First-principles data

| Crystal | Symmetry | Theory | Result | expt. |
|---|---|---|---|---|
| CaMgSiO₄·H₂O | Cc | r²SCAN+rVV10 | V/N 10.6 Å3/atom | - |
| Ca5 H12 Os2 | Cm | r²SCAN | formation energy per atom -0.59 eV/atom | - |
| α-quartz GeO₂ | - | r²SCAN+U+rVV10 | formation energy per atom -1.84 eV/atom | formation enthalpy = -131.7 kcal/mol (quartz type) |
| Li2 O6 Ti3 | C2/m | r²SCAN | V/N 10.0 Å3/atom | - |